Calculated properties

compound & symmetry & system & theory & energy of substitution [eV] \\
\hline
Pt3Al & I4/mcm & Mg substituting for Al, 1 in 8 & GGA-PBEsol & 0.73 \\
Li$_2$Ba$_2$SbBi & P$\bar{6}$m2 & arsenic-for-bismuth substitution, 1 in 4 & r²SCAN & -0.32 \\